First-principles data

Calculations on the reaction O-Ti(OiPr)3* + H2O → O-Ti(OH)(OiPr)2* + iPrOH (co-reactant's ligand exchange; following O-H* + Ti(OiPr)4 → O-Ti(OiPr)3* + iPrOH; the grafted Ti is bonded to two O of the surface) on monoclinic ZrO$_{2}$($\bar{1}$11) hydroxylated to 4.5 bridging OH/nm² (1.33 nm² cell) with HSE06-D3(BJ)//r2SCAN+rVV10 yield a lowest unoccupied level of the slab (after the step, with any gaseous product gone, relative to vacuum) of -1.56 eV.